Simulation summary

According to HSE06 hybrid DFT, K3NaN4Br2 in Cm (on the lattice of K3NaN4Cl2) has a computed band gap of 0.0 eV.
According to optB88-vdW, ordered K1.5Na0.5N2I in Cm, monoclinic has a volume of 26 Å³/atom.
According to DFT (PBEsol), Fe2PbRh4Sn in Cmmm, orthorhombic has an energy of formation of -0.1 eV/atom.
According to MACE-MPA-0 (machine-learned potential), In3Ru in P42/mnm, tetragonal (under uniaxial strain of +2.4% in the [110] direction) has an energy relative to the unstrained cell of 4.832 meV/atom and a uniaxial stress, positive in tension of 2.821 GPa.
At the DFT (PBEsol) level, ordered AlP0.6As0.2Sb0.2 in R3m, rhombohedral (remark: doubtful: differences from other cells or methods may come from unequal k-meshes, smearings or other settings) shows a lowest optical phonon at the zone centre (negative if imaginary) of 44.95 cm⁻¹.
As measured, unstrained Li2O (Fm-3m) has a static permittivity of 8.8 (polycrystal, 298 K). According to r2SCAN meta-GGA, antifluorite dilithium oxide (shear strain of +6.75% between the [001] and [110] directions) has a static permittivity of 7.
At the r2SCAN meta-GGA level, CuRh3Sc2Si4 in C222, orthorhombic shows a volume of 15 Å³/atom.
At the DFT (PBEsol) level, InAl5GaP4Sb3 in Cm shows an energy of formation of -0.3 eV/atom.
According to DFT (PBEsol), Bi2NbTi3V2 in I4mm, tetragonal has a longitudinal speed of sound in a polycrystal of 4.670 km/s, a transverse speed of sound in a polycrystal of 2.293 km/s and an elastic Debye temperature of 295.4 K.
According to r2SCAN+D3(BJ), SSb3ScSe4Te in Pm, monoclinic has a volume of 27 Å³/atom.
According to HSE06 hybrid DFT, ordered Mo0.5W0.5O3 in P4/n, tetragonal has a volume of 14 Å³/atom.
According to revM06, Tl2Te5 in I4/m has a computed band gap of 2.0 eV.
According to DFT-LDA, ordered CdS0.2Se0.8 in R3m, rhombohedral has a mean electron mass of 0.06 m_e.
At the optB86b-vdW level, AlGeRu2 in P4/mmm, tetragonal shows a density of states within about 0.2 eV of the Fermi level of 0.501 states/eV per atom and a mean Fermi velocity of 4.747 10⁵ m/s.
According to DFT (PBEsol), CdHg2STe2 in Cm, monoclinic has a shear modulus (Hill average) of 14.52 GPa, a Young's modulus (Hill average) of 39.42 GPa, a Poisson's ratio (Hill average) of 0.358, a longitudinal speed of sound in a polycrystal of 3.030 km/s, a transverse speed of sound in a polycrystal of 1.426 km/s and an elastic Debye temperature of 152.0 K.
According to r2SCAN meta-GGA, ordered W0.5Mo0.5Al in Pm, monoclinic (cell parameters taken from WMoNi2) has a mean distance to the nearest neighbour of 2.527 Å and a mean distance from the Al site to its 11 nearest neighbours of 2.625 Å.
At the r2SCAN+D3(BJ) level, Bi2Se6Sr3 in R-3m, rhombohedral (under uniaxial strain of -0.5% in the [1-100] direction) shows a lattice constant c of 61.53 Å, a density of 5.874 g/cm³, a mean distance to the nearest neighbour of 3.003 Å, a shortest distance from Sr to its first shell of neighbours of 3.074 Å, a longest distance from Sr to its first shell of neighbours of 3.086 Å and a mean transverse strain of 0.158 %.
At the HSE06 hybrid DFT level, ordered AlP0.5As0.25Sb0.25 in R3m, rhombohedral (+3% (0001) biaxial strain, out-of-plane dimension fixed) shows a computed band gap of 1.2 eV.
According to revTPSS, K3SeTaTe3 in R3m, rhombohedral has a computed band gap of 1.5 eV.
According to SevenNet-0 (machine-learned potential), CaBe2PAs in I4mm has a volume of 16 Å³/atom.
At the DFT (PBEsol) level, ordered Ba0.25Ca0.75Sn2 in R32, rhombohedral shows an energy of formation of -0.4 eV/atom.
At the evGW0@r2SCAN level, NaAlAsH in P63mc shows a computed band gap of 3.3 eV.
According to r2SCAN meta-GGA, Li3S3TaTe in R3m, rhombohedral has a volume of 30 Å³/atom.
According to mBJ, AgAl2CuS2Se2 in P1, triclinic has a hole mass (harmonic mean over directions) of 1.135 m_e.
According to r2SCAN meta-GGA, CRhV2 in R3m, rhombohedral has a resistivity from phonons at 300 K (in the basal plane) of 22.31 μΩ cm, a resistivity from phonons at 300 K (along c) of 64.16 μΩ cm, an electron-phonon coupling constant λ of 0.498 and an electrons' mean free path at 300 K of 4.771 nm.
At the DFT-LDA level, Al2Ca3Te6 in R3, rhombohedral shows a volume of 35 Å³/atom.
According to DFT (PBEsol), ordered PbS0.5Se0.5 in R-3m, rhombohedral has a volume of 27 Å³/atom.
According to DFT (PBEsol), BaCu2O2 in I41/amd, tetragonal has an energy of formation of -1.4 eV/atom.
At the rev-vdW-DF2 level, CdMg2Pd3Zn2 in Immm, orthorhombic shows a density of states within about 0.2 eV of the Fermi level of 0.281 states/eV per atom.
At the r2SCAN meta-GGA level, Y2LuAlO6 in R-3 (+2% biaxial strain in the (10-10) plane) shows a lattice constant c of 13.60 Å, a density of 6.349 g/cm³, a mean distance to the nearest neighbour of 2.024 Å, a shortest distance from Lu to its first shell of neighbours of 2.190 Å, a longest distance from Lu to its first shell of neighbours of 2.224 Å and a strain normal to the (10-10) plane of -1.032 %.
According to SevenNet-l3i5 (machine-learned potential), In2Ga2S5Se in C2 has an energy of formation of -0.5 eV/atom.
At the HISS level, CoFe5 in P-62m, hexagonal shows a volume of 10 Å³/atom.